InCuAu (F-43m) was studied in GGA-PBEsol (remark: without LO-TO splitting), where its top zone-centre optical mode equals 169 cm⁻¹.